Computed values

Ru, at a (0001) biaxial strain of +1.6% by PBEsol => unit cell dimension a 2.732 angstrom, lattice parameter c 4.209 angstrom; vs experiment: unstrained Ru (hcp, P63/mmc): a = 2.71, c = 4.28 Å (298 K)
B2 TlSm by PBEsol => unit cell dimension a 3.874 angstrom, calculated density 10.13 g/cc, mean NN distance 3.355 angstrom, shortest interatomic distance 3.355 angstrom; vs experiment: a = 3.813 Å (CsCl type, 298 K)
VMo₃SeTe₇ in P3m1 by r2SCAN+rVV10 => unit cell dimension a 3.524 angstrom, lattice parameter c 27.97 angstrom
Ni₈Sb in I4/mmm by PBEsol => unit cell dimension a 7.513 angstrom, lattice parameter c 3.587 angstrom, calculated density 9.698 g/cc, mean NN distance 2.433 angstrom, shortest interatomic distance 2.401 angstrom
AuPd₂Zr₂ in Cmcm by r²SCAN => unit cell dimension a 15.00 angstrom, b-axis length 4.974 angstrom, lattice parameter c 4.910 angstrom, calculated density 10.74 g/cc, mean NN distance 2.789 angstrom, shortest interatomic distance 2.763 angstrom
YScPd in Pnma by r²SCAN => unit cell dimension a 6.952 angstrom, b-axis length 4.704 angstrom, lattice parameter c 8.400 angstrom
HgCu₂GeS₃Te in Cm, Bi substitutional on Te, 1 of 4 replaced by r²SCAN => unit cell dimension a 8.085 angstrom, b-axis length 7.986 angstrom, lattice parameter c 6.727 angstrom, avg. dopant–NN distance (4 neighbors) 2.679 angstrom, change in average atomic volume 0.546 %
PtAgScO₄ in Imma by r²SCAN => unit cell dimension a 6.352 angstrom, b-axis length 6.473 angstrom, lattice parameter c 8.835 angstrom
Pd5Al3 in Pbam, Sn substituting for Pd (next to 6 Al and 7 Pd), 1 in 20 by r²SCAN => unit cell dimension a 5.429 angstrom, b-axis length 10.63 angstrom, lattice parameter c 4.058 angstrom, avg. dopant–NN distance (13 neighbors) 2.869 angstrom, change in average atomic volume 2.373 %
Y2Ir4RhB4 in Fmmm, C substituting for B, 8.33% C by r²SCAN => unit cell dimension a 5.474 angstrom, b-axis length 9.721 angstrom, lattice parameter c 11.30 angstrom, avg. dopant–NN distance (5 neighbors) 2.124 angstrom, change in average atomic volume -0.289 %
BiSr₅As₂ in Fmmm, Ge substitutional on As, 1 of 8 replaced by r²SCAN => unit cell dimension a 12.16 angstrom, b-axis length 12.22 angstrom, lattice parameter c 14.88 angstrom, avg. dopant–NN distance (8 neighbors) 3.215 angstrom, change in average atomic volume 0.260 %
Cu₃Pd₄Mn in P4/mmm, Ag substitutional on Cu (site 2 of 3), 1 of 12 replaced by r²SCAN (remark: not the ground state) => unit cell dimension a 4.277 angstrom, lattice parameter c 6.044 angstrom, avg. dopant–NN distance (8 neighbors) 2.709 angstrom, change in average atomic volume 1.400 %
ZrS₃ in P2₁/m, Ag substitutional on Zr, 25% Ag doping by r2SCAN+D3(BJ) => unit cell dimension a 5.258 angstrom, b-axis length 3.582 angstrom, lattice parameter c 9.335 angstrom, avg. dopant–NN distance (8 neighbors) 2.879 angstrom, change in average atomic volume 4.604 %
chalcopyrite MgSiP2 in I-42d, Ir substituting for Mg, 1 in 10 by r²SCAN => unit cell dimension a 5.683 angstrom, lattice parameter c 10.14 angstrom, avg. dopant–NN distance (4 neighbors) 2.324 angstrom, change in average atomic volume -1.512 %
AlIn₄Ti₅ in P4/mmm by r²SCAN => unit cell dimension a 2.951 angstrom, lattice parameter c 21.07 angstrom, calculated density 6.566 g/cc, mean NN distance 2.911 angstrom, shortest interatomic distance 2.817 angstrom
AlSc₅YN₇ in Cm by r²SCAN => unit cell dimension a 13.92 angstrom, b-axis length 3.187 angstrom, lattice parameter c 7.820 angstrom